β-Si3N4(0001) with 6.0 NH2 and 6.0 NH per nm², reaction N-H* + MoF6 → N-MoF5* + HF (first ligand exchange), 1.50 nm² cell by HSE06-D3(BJ)//r2SCAN+rVV10 (remark: not checked against measurements) => E_ads of the unreacted molecule (negative = bound) -1.04 eV
(2×1)-reconstructed Si(100) carrying one H on every dimer atom, etch step (*Si)2(*SiH)SiH + H2(g) → (*Si)(*SiH)SiH2 + *SiH (H2 breaking the Si-Si back bond), 1.18 nm² cell by r2SCAN+rVV10 (remark: not checked against measurements) => adsorption energy E_ads prior to reaction, with negative values for exothermic adsorption -0.04 eV, reaction energy from the separated reactants to the product 0.57 eV
GaN(10-10) with NH2 on every surface Ga and H on every surface N, one per atom, reaction N-H* + MoO2Cl2 → N-MoO2Cl* + HCl (first ligand exchange), 0.99 nm² cell by HSE06-D3(BJ)//r2SCAN+rVV10 (remark: not checked against measurements) => E_ads of the unreacted molecule (negative = bound) -1.91 eV, reaction energy from separated reactants to separated products -0.39 eV, energy change from the separated reactants to the separated products, at the energetically preferred site found -0.76 eV, reaction energy from separated reactants to adsorbed products, before desorption -1.99 eV, desorption energy E_des (gaseous product) 1.59 eV
H/Si0.5Ge0.5(100)-(2×1) at a coverage of one H on each dimer atom, etch step (*Si)2SiF2 + HF(g) → (*Si)SiF3 + *SiH (HF breaking the Si-Si back bond; once the site has reacted with 1 HF), at the Si that starts bonded to F at 1.60, F at 1.61, Si at 2.34 and Si at 2.35 Å, whose 2.35 Å bond breaks, 1.22 nm² cell by RPBE//r2SCAN+rVV10 (remark: not checked against measurements; one random arrangement of the alloy) => adsorption energy ΔE_ads of the unreacted species (more negative = more strongly bound) 0.01 eV, reaction energy from separated reactants to product -0.78 eV
hydroxylated α-cristobalite SiO2(101) with 4.9 single silanols per nm², reaction O-H* + PO(OMe)3 → O-PO(OMe)2* + MeOH (first ligand exchange), 1.63 nm² cell by RPBE//r2SCAN+rVV10 (remark: not checked against measurements) => E_ads of the unreacted molecule (negative = bound) -0.22 eV, reaction energy from separated reactants to separated products -0.12 eV, energy change from the separated reactants to the separated products, at the energetically preferred site found -0.13 eV, reaction energy from separated reactants to adsorbed products, before desorption 0.09 eV, desorption energy E_des (gaseous product) -0.21 eV
OH-terminated α-Al2O3(0001) with a bridging-OH coverage of 15.3 per nm², reaction O-AlMe2* + H2O → O-AlMe(OH)* + CH4 (co-reactant's ligand exchange; following O-H* + AlMe3 → O-AlMe2* + CH4; the grafted Al is bonded to one O and one OH of the surface), 1.37 nm² cell by rev-vdW-DF2//r2SCAN+rVV10 (remark: not checked against measurements) => E_ads of the unreacted molecule (negative = bound) -0.66 eV, reaction energy from separated reactants to separated products -1.56 eV, energy change from the separated reactants to the separated products, at the energetically preferred site found -1.77 eV, reaction energy from separated reactants to adsorbed products, before desorption -1.68 eV, desorption energy E_des (gaseous product) 0.12 eV
Cl/Ge(100)-(2×1) with Cl-Ge-Ge-Cl dimers, etch step (*Ge)2(*GeCl)GeCl + Br2(g) → (*Ge)2GeBrCl + *GeBrCl (Br2 breaking the Ge-Ge dimer bond), 1.28 nm² cell by RPBE//r2SCAN+rVV10 (remark: not checked against measurements) => adsorption energy ΔE_ads of the unreacted species (more negative = more strongly bound) 0.13 eV, reaction energy from separated reactants to product 0.51 eV
bare (110) face of GaP, reaction Ga(CH3)3(g) → Ga(CH3)2* + CH3* (dissociative adsorption; Ga(CH3)2 goes to the P atom and CH3 to the Ga atom) at two bonded surface atoms (bare Ga and bare P), 1.25 nm² cell by HSE06-D3(BJ)//r2SCAN+rVV10 (remark: not checked against measurements) => binding energy of the reactant to the surface (negative if bound) -1.26 eV, reaction energy relative to the separated reactants -1.68 eV
otherwise hydrogen-covered 4H-SiC(000-1), reaction H(g) + CH3* → CH2* + H2(g) (abstraction by a radical) at a surface C atom, a neighbouring C bears H, 0.98 nm² cell by rev-vdW-DF2//r2SCAN+rVV10 (remark: not checked against measurements) => E_ads of the unreacted molecule (negative = bound) -0.10 eV, reaction energy from separated reactants to separated products -0.48 eV, reaction energy from separated reactants to adsorbed products, before desorption -0.54 eV, desorption energy E_des (gaseous product) 0.06 eV
fluorinated monoclinic HfO2(-111), with 18.3 F per nm², ligand transfer F* + AlCl(CH3)2 → CH3* + AlFCl(CH3), which hands CH3 to a top Hf atom (originally bonded to 5 F and 3 O), 1.31 nm² cell by r2SCAN+rVV10 (remark: not checked against measurements; the starting site has a lower form; the surface is metastable, as it has a lower form) => adsorption energy E_ads prior to reaction, with negative values for exothermic adsorption -1.47 eV
GaAs(100)-(2×2), ending in As dimers with one H each, etch step *AsH + HF(g) → F (on 2 Ga) + *AsH-H (HF splitting its H-F bond), 1.28 nm² cell by HSE06-D3(BJ)//r2SCAN+rVV10 (remark: not checked against measurements) => adsorption energy E_ads prior to reaction, with negative values for exothermic adsorption -0.28 eV, reaction energy from the separated reactants to the product 0.08 eV